SevenNet-0+D3(BJ) (machine-learned potential) run on 6H-SiC, initial structure: P63mc finished: energy relative to the R3m structure = 0.19 meV/atom
PBE run on wurtzite ZnS, wurtzite-type initial configuration (remark: doubtful: it includes the strain energy of another functional's geometry) finished: energy relative to the R3m structure = 0.96 meV/atom